Computed values

According to DFT-PBEsol, ZnNiS4 (010) (P21/c) (d_slab = 8.6 Å) has a surface energy σ of 0.34 J/m^2. At the r2SCAN+SOC level, Hf2NbMo3N6 (P-62m) shows a near-Fermi-level density of states (DOS, window half-width ≈ 0.4 eV) of 0.268 states/eV per atom. At the SevenNet-0 (machine-learned potential) level, zinc blende Sn0.5Ge0.5 shows a mean atomic volume of 30.0 Å³/atom. According to rigid-ion Morse (force field), Zr3SrBa2O9 (P-3m1) has a mean atomic volume of 14.6 Å³/atom. At the DFT-PBE level, Ni2RuSi6 (Immm) shows a mean atomic volume of 13.9 Å³/atom. According to DFT-PBE, rock salt CaO (110) (d_slab = 6.8 Å) has a mean NN distance of 2.243 Å, a z_max − z_min of the slab's atomic positions of 4.892 Å and a shortest interatomic distance of 2.241 Å. According to DFT-PBEsol, WSiC2 (11-20) (P3m1) (d_slab = 9.3 Å) has a work function of 4.60 eV. At the HSEsol level, SnSi2CGe2 (11-20) (P3m1) (d_slab = 3.8 Å) shows a conduction band minimum below the vacuum level of 4.13 eV. According to DFT-PBEsol, a neutral O monovacancy in paratellurite (TeO2) (24-atom supercell) has a mean radial shift ⟨Δr⟩ of the defect's first neighbours (negative if inward) of -0.131 Å and a max. displacement of host atoms of 0.256 Å. At the PBE+D3(BJ) level, a sheet of WSTe (R3m) (1 layer) shows a computed band gap E_g of 1.33 eV. According to PET-OMAD-S (machine-learned potential), Sb substituting for Si (6-fold site) in NbReSi (P31m) (1 in 9) has a substitution energy of 2.84 eV. According to DFT-r2SCAN, pyrochlore La2Ti2O7 (Fd-3m) (remark: doubtful: it includes the strain energy of another functional's geometry) has a formation enthalpy of -3.64 eV/atom. According to DFT (LDA), Al4CuRu (R-3m) has a near-Fermi-level density of states (DOS, window half-width ≈ 0.4 eV) of 0.394 states/eV per atom. At the PBE+D3(BJ) level, a 2D sheet of SbGaSe2Te (R3m) (1-layer-thick film) shows a mean NN distance of 2.764 Å, a thickness between the outermost atoms of 6.622 Å and a length of lattice vector a of 3.928 Å. According to HSE06@PBE, alpha-quartz SiO2 (0001) (d_slab = 7.3 Å) has a computed band gap E_g of 5.52 eV. When bulk SiO2 (quartz, P3121) is measured, the band gap is 9.0 eV (approximate). According to PET-OMAD-S (machine-learned potential), a neutral Ga interstitial in SrGa2Al2 (Imm2) (25-atom cell, from the pure elements) has an E_f of 1.81 eV. According to MACE-MPA-0 (machine-learned potential), W3Mo2Si10 (Fmmm) has a formation enthalpy of -0.42 eV/atom. At the DFT-PBEsol level, marcasite FeTe2 (110) (Pnnm) (d_slab = 11.9 Å) (remark: doubtful) shows a near-Fermi-level density of states (DOS, window half-width ≈ 0.2 eV) of 0.842 states/eV per atom. At the HSE06@PBE level, ordered Mg0.6Zn0.4O (Immm) shows a computed band gap E_g of 4.27 eV. According to DFT-PBEsol, the (10-10) surface plane of moncheite (PtTe2) (d_slab = 7.0 Å) has a surface energy σ of 0.54 J/m^2. At the DFT (LDA) level, a 2D sheet of Pb3GeS4 (remark: doubtful) shows a conduction band minimum below the vacuum level of 2.90 eV. According to DFT-PBE, a sheet of GeSb2SeTe3 (R3m) (1 layer) has a computed band gap E_g of 0.37 eV. At the HSE03 level, neutral antisite S on the Se sublattice in GaCuSSe (Cc) (biaxial ε_∥ = +0.75% on (001) ≡ {001}_tet, 32 atoms/cell) shows a computed largest energy gap near the Fermi level of 1.308 eV and a computed E_LUMO − E_HOMO of 1.308 eV. Experimentally, undoped GaCuSSe (I-42d) has an optical gap of 1.92 eV (absorption). According to RPBE, InYN2 (110) (P4/mmm) (d_slab = 9.5 Å) (remark: doubtful: it includes the strain energy of another functional's geometry) has a surface energy σ of 0.58 J/m^2. At the optB86b-vdW level, a Bi-for-Sn substitution (site 1 of 2) in ordered KSn0.5Ge0.5Sb (P3m1) (1/8 substitution) (remark: doubtful: the moment doesn't fit the electron count, so bands are partly filled on this k-mesh) shows a total spin magnetic moment of the cell of 0.712 μ_B and a maximum atom-resolved spin moment of 0.066 μ_B. According to DFT-PBE, wurtzite SiC (10-10) (H-terminated 16.0 Å slab) has a computed min. direct gap of 2.913 eV. Experimentally, bulk SiC (3C, F-43m) has a smallest direct gap of 6.0 eV (298 K). At the PET-OMAD-S (machine-learned potential) level, SnGeSeTe (R3m) shows an elastic modulus C44 of 33.11 GPa, a Poisson's ratio ν_H in the Hill approximation of 0.248, a polycrystalline longitudinal sound velocity of 3.384 km/s, a S-wave velocity of the polycrystalline material of 1.957 km/s and an elastic-constant Debye temperature T_D of 217.5 K. According to EAM (force field), the (10-10) surface of Ti (P6/mmm) (9.0 Å film) has a surface energy σ of 1.27 J/m^2. Experimentally, Ti (phase not stated) has a mean surface energy of 1.7 J/m² (high temperature, printed temperature unit doubtful). At the DFT-PBE level, a neutral As vacancy (next to 3 Ga and 1 In) in InGa2AlAs4 (Pm) (32-atom cell, from the pure elements) (remark: doubtful) shows an E_f of 2.36 eV. According to PBE0@PBE, a 2D sheet of SnPbO2 (P4/nmm) (4-layer) has an ionization potential of 5.49 eV. According to PET-OMat-S (machine-learned potential), In4Ga4As4Bi3Sb (R3m) has a mean atomic volume of 31.1 Å³/atom. At the DFT-r2SCAN level, neutral antisite As on the In sublattice (next to 2 As and 2 Sb) in ordered In0.5Al0.25Ga0.25As0.75Sb0.25 (Pm) (32-atom supercell) shows a mean radial shift ⟨Δr⟩ of the defect's first neighbours (negative if inward) of -0.020 Å and a max. displacement of host atoms of 0.089 Å.